Calculated properties

A defect pair of a Si dopant on an In site and a Zr dopant on an In site in bixbyite indium(III) oxide (Ia-3, No. 206) was studied in DFT-HSE06, where its association energy ((Si_In–Zr_In)[2+] from Si_In[+] + Zr_In[+], energy released on pairing) equals -0.04 eV.